Crystal, Functional, Remark, Activation energy from the adsorbed reactant [eV]
cyclo[CH(O)CHCHCHCH]* + * → cyclo[CCH(O)CHCHCH]* + H* over Ru(10-15), RPBE//rev-vdW-DF2, -, 1.09
CH2CCH* → CHCCH* + H* on Mo(111), optB88-vdW//rev-vdW-DF2, the same calculation in rev-vdW-DF2 missed its lab check, 0.72